Compound	Space group	Functional	c44 [GPa]	Maximum atom-resolved spin moment [Bohr magnetons]
PbCoCu2O4	P4/mmm	r²SCAN	11.61	1.695